Computed values

HSE06 gives ordered Pt4PdZn0.5Hg0.5 (I4/mmm, #139) (with the lattice vectors of Pt8Ni2ZnHg) a DOS within ~0.4 eV of EF of 0.793 states/eV per atom.
r2SCAN+D3(BJ) predicts that Au5Mo (P2/m, #10) has a DOS within ~0.4 eV of EF of 0.493 states/eV per atom, a spin polarization around the Fermi energy of 5.82 % and a maximum site-projected spin moment of 2.502 μ_B.
HSE06 gives NiB (nickel monoboride) (P2_1/m, #11) a DOS within ~0.4 eV of EF of 0.200 states/eV per atom and a highest Γ-point phonon frequency of the simulation cell of 805.9 cm^-1.
rev-vdW-DF2 predicts that AgCuIn4 (P4/mmm) has a DOS within ~0.4 eV of EF of 0.357 states/eV per atom.
HSE06 gives CuO (P42/mmc) a DOS within ~0.4 eV of EF of 0.385 states/eV per atom.
PBEsol predicts that Pt2NiTe6 (R-3, #148) has a DOS within ~0.4 eV of EF of 0.456 states/eV per atom, a shear modulus (VRH average) of 35.23 GPa, a modulus of elasticity (Hill average) of 89.64 GPa, a highest Γ-point phonon frequency of the simulation cell of 212.8 cm^-1, a mixing energy relative to PtTe2 and NiTe2 in the P-3m1 structure of 6.487 meV per atom and a Poisson's ratio from the Hill-averaged bulk and shear moduli of 0.272.
PBEsol predicts that SnRu6Zr3Ge2 (Immm, #71) has a DOS within ~0.4 eV of EF of 0.219 states/eV per atom, a shear modulus (VRH average) of 104.9 GPa, a modulus of elasticity (Hill average) of 271.9 GPa, a highest Γ-point phonon frequency of the simulation cell of 253.7 cm^-1, a mixing energy relative to ZrRu2Sn and ZrRu2Ge in the Fm-3m structure of 10.68 meV per atom and a Poisson's ratio from the Hill-averaged bulk and shear moduli of 0.296.
PBEsol predicts that Sn3Ga3Au2CuZr3 (P-1, #2) (-1% (010) biaxial strain) has a DOS within ~0.4 eV of EF of 0.409 states/eV per atom, an E_strained − E_unstrained of 2.050 meV per atom and a half-trace of the in-plane stress tensor (compression negative) of -1.833 GPa.